DFT results

With r²SCAN, we obtain for In₂Al₂P₃Sb in #25 an effective mass of electrons of 0.16 m₀.
Calculations on IrPSe in #198 with LDA yield a lowest zone-center optical phonon frequency (negative if imaginary) of 129.2 1/cm, an average high-frequency dielectric constant of 15.87, an isotropically averaged refractive index n(λ → ∞) of 3.984 and an optical birefringence (extraordinary minus ordinary) of 0.000.
Calculations on TaWNi in #46 with GGA-PBEsol yield a N(E) within ~0.4 eV of E_F of 0.838 states/eV per atom, a VRH shear modulus G of 135.2 GPa, an E_Hill of 347.9 GPa, a largest normal-mode wavenumber at the simulation cell's Brillouin-zone center of 359.4 1/cm, a ΔE_mix vs. I4/mcm W₂Ni and I4/mcm Ta₂Ni of -17.23 meV atom⁻¹ and a ν_VRH of 0.287.
With PET-OMat-S (machine-learned potential), we obtain for tetragonal yttrium dicarbide ((001)-plane biaxial strain: -2%) (remark: without LO-TO splitting) a highest-frequency Γ mode without LO–TO splitting of 1633 1/cm.
With HSE06, we obtain for ZnCdGa₄O₈ in #12 (shear strain of +2.4% between the [001] and [010] directions) a computed band gap of 2.70 eV.
With r2SCAN+D3(BJ), we obtain for 1T-vanadium(IV) telluride in #164 ((0001)-plane biaxial strain: -3%) a lowest zone-center optical phonon frequency (negative if imaginary) of 67.01 1/cm.
With rVV10, we obtain for Ta2Te3Se in P-3m1 an elastic stiffness coefficient c33 of 42.62 GPa, an elastic stiffness coefficient c44 of 12.78 GPa, a largest normal-mode wavenumber at the simulation cell's Brillouin-zone center of 215.6 1/cm, a ΔE_mix vs. P3̄m1 TaSe₂ and P3̄m1 TaTe₂ of 6.708 meV atom⁻¹ and a ν_VRH of 0.243.
With HSE06, we obtain for BaLiIn₃ in #119 a computed band gap of 0.00 eV.
With r²SCAN, we obtain for TiMoAu in #129 a c-axis resistivity scaling figure of merit (ρ_0λ) of 16.65 10⁻¹⁶ Ω m².
Calculations on Y₂Pt₂Zn in #71 with r²SCAN yield an enthalpy of formation of -1.13 eV/atom.
With GGA-PBEsol, we obtain for CsLiTeO₄ in #216 a VRH shear modulus G of 10.37 GPa, an E_Hill of 28.08 GPa, an elastic stiffness coefficient c11 of 37.79 GPa, an elastic stiffness coefficient c12 of 29.37 GPa and an elastic stiffness coefficient c44 of 18.64 GPa.
With PET-OMAD-S (machine-learned potential), we obtain for CaMg₂La in #225 a VRH shear modulus G of 17.79 GPa, an E_Hill of 44.62 GPa, an elastic stiffness coefficient c11 of 41.62 GPa, an elastic stiffness coefficient c12 of 24.61 GPa, an elastic stiffness coefficient c44 of 28.99 GPa and a ν_VRH of 0.254.